crystal & case & functional & remark & result \\
\hline
Si0.5Ge0.5(100)-(2×1), with one H on each dimer atom, after adsorbing 1.6 HCl per nm² & reaction HCl(g) → HCl(surface, split or whole), 1.23 nm² cell & rev-vdW-DF2//r²SCAN+rVV10 & r2SCAN+rVV10 missed its lab check on metals; a rebuilt layer, which a real surface needn't reach; one random arrangement of the alloy & mean energy change of the reaction on going from zero to this coverage -0.90 eV; mean energy change of the reaction on going from 0.8 nm⁻² to this coverage -0.87 eV \\
initially bare Mo(110), after adsorbing 1.2 S per nm² & reaction S(g) → S(surface), 0.84 nm² cell & RPBE//r²SCAN+rVV10 & r2SCAN+rVV10 missed its lab check & mean energy change of the reaction on going from zero to this coverage -5.62 eV \\
Br-covered TiN(100) at a coverage of 8.4 Br atoms/nm², starting from the clean surface & reaction 1/2 Br2(g) → Br(surface), 0.71 nm^2 surface supercell & rev-vdW-DF2//r²SCAN+rVV10 & not checked against measurements & mean energy change of the reaction on going from zero to this coverage -1.64 eV; mean energy change of the reaction on going from 5.6 nm⁻² to this coverage -0.95 eV \\
rearranged configuration of the OH-covered amorphous InGaZnO$_4$ surface after exchange of 1.7 OH groups per nm² for Br & reaction OH(surface) + HBr(g) → Br(surface) + H2O(g), 1.16 nm^2 surface supercell & RPBE//r²SCAN+rVV10 & not checked against measurements; one patch of a glass that a learned potential made & mean energy change of the reaction on going from zero to this coverage -0.86 eV; mean energy change of the reaction on going from 0.9 nm⁻² to this coverage -0.61 eV \\
clean rutile TiO$_2$(110) surface after O → 2 Cl exchange at 2.6 O sites per nm² & reaction O(surface) + 2 HCl(g) → 2 Cl(surface) + H2O(g), 1.15 nm^2 surface supercell & r²SCAN+rVV10 & not checked against measurements; a rebuilt layer, which a real surface needn't reach; sensitive to the slab's thickness & mean energy change of the reaction on going from zero to this coverage -1.11 eV; mean energy change of the reaction on going from 1.7 nm⁻² to this coverage -0.77 eV \\
Ge(100) slab with N surface coverage of 9.4 atoms per square nanometre, built from the bare p(2×2) surface with buckled dimers & reaction N(g) → N(surface), 1.28 nm^2 surface supercell & rev-vdW-DF2//r²SCAN+rVV10 & r2SCAN+rVV10 missed its lab check on metals; a rebuilt layer, which a real surface needn't reach & mean energy change of the reaction on going from zero to this coverage -4.98 eV \\
H-covered RuAl(110) at a coverage of 23.9 H atoms/nm², starting from the clean surface & reaction 1/2 H2(g) → H(surface), 1.00 nm^2 surface supercell & r²SCAN+rVV10 & this method missed its lab check; r2SCAN+rVV10's magnetism here may be an artefact & mean energy change of the reaction on going from zero to this coverage -0.53 eV; mean energy change of the reaction on going from 16.0 nm⁻² to this coverage -0.28 eV \\
clean Al(100) surface after uptake of 6.3 Cl atoms/nm² & reaction 1/2 Cl2(g) → Cl(surface), 1.27 nm^2 surface supercell & r²SCAN+rVV10 & this method missed its lab check; a rebuilt layer, which a real surface needn't reach & mean energy change of the reaction on going from zero to this coverage -2.39 eV; mean energy change of the reaction on going from 3.1 nm⁻² to this coverage -2.42 eV \\